Compound & Symmetry & Theory & Volume [Å³ per atom] \\
\hline
MnNi$_{2}$Zn$_{2}$ & R-3m, No. 166 & r²SCAN & 12.2 \\